Simulation summary

* Ga4AlBAs6 [P3m1]: r2SCAN meta-GGA density 4.980 g/cm³, mean distance to the nearest neighbour 2.354 Å, lattice constant a 3.916 Å, lattice constant c 19.24 Å, mean distance from the As site to its first shell of neighbours 2.399 Å
* tetragonal InAuPt<sub>2</sub> [No. 123]: optB86b-vdW formation energy -0.32 eV/atom
* monoclinic Pt<sub>10</sub>TaHf [No. 12], -3% (001) biaxial strain, out-of-plane dimension fixed: HSE06 hybrid DFT calculated band gap 0.00 eV
* tetragonal TiHfN<sub>2</sub>S [No. 107]: GGA-PBEsol (remark: without LO-TO splitting) highest zone-center phonon frequency 675 cm-1